DFT results

## amorphous LaAlO3, reaction La-O + HF → La-F + H-O of one molecule with one La-O bond, at one 2.5 Å bond picked as typical, with the attacked La bonded to 6 O, and the leaving O to 1 Al and 3 La at angles of 94°, 98° and 141° to the bond, before the molecule comes
r2SCAN+rVV10 results
remark: a learned potential made the glass
Bader charge on the attacked La atom: 2.17 e
Bader charge on the leaving O atom: -1.52 e